r²SCAN+rVV10 predicts that the reaction N-H* + WF6 → N-WF5* + HF (first ligand exchange) on β-Si3N4(0001) with 6.0 NH2 and 6.0 NH per nm² (1.50 nm² cell) (remark: other bonds change too) has a W–N distance for the bond formed in the reaction, in the product of 1.79 angstrom.